Calculated properties

Compound, Space group, Case, Functional, Result
monoclinic Sr2Li2HfSe5, "C2/m, No. 12", -1.5% biaxial strain in the (001) plane, HSE, maximum first-shell Sr–neighbour separation r_max 3.292 Å; out-of-plane strain ε⊥ for the (001) orientation 1.269 %
orthorhombic LaNi2SbC, "Cmcm, No. 63", -, MACE-MPA-0 (machine-learned potential), bulk modulus 97 GPa
tetragonal LiIn2PS2, "I-4m2, No. 119", -, GAM, electron band mass 0.19 m₀
orthorhombic BeZn3SeTe3, "Amm2, No. 38", -, GGA-PBEsol, electron band mass 0.12 m₀
La2Au, Fm-3m, -, SevenNet-0 (machine-learned potential), volume per atom 34 Å3/atom
rhombohedral Cu2MoBr6, "R-3, No. 148", -1.2% biaxial strain in the (0001) plane, r2SCAN+D3(BJ), out-of-plane strain ε⊥ for the (0001) orientation 0.624 %
orthorhombic ScVB4, "Immm, No. 71", on the lattice of ScTaB4, HSE, electronic density of states near the Fermi level (within about 0.2 eV) 0.175 states/eV per atom
monoclinic ordered Cs0.25Rb0.25K0.5I, "P2/m, No. 10", -, GGA-PBEsol, transverse acoustic velocity vT in polycrystalline form 1.236 km s⁻¹; Debye temperature from elastic wave velocities 113.4 K
tetragonal LaCu2Au, "P4/mmm, No. 123", on the lattice of LaPd2Au, r²SCAN, lowest q = 0 optical phonon frequency ν_opt (minus sign if imaginary) -94.90 1/cm
tetragonal Ga8NP7, "P-4m2, No. 115", on the lattice of Al8NP7, GW (G0W0 from r2SCAN), theoretical Eg 1.5 eV
Hf3NbPd8, Immm, -, r²SCAN, volume per atom 17 Å3/atom
Ba4Y3LuO10, Cm, -, HSE, mean Lu–neighbor distance (4 nearest neighbors) 2.097 Å; mean Y–neighbor distance (4 nearest neighbors) 2.206 Å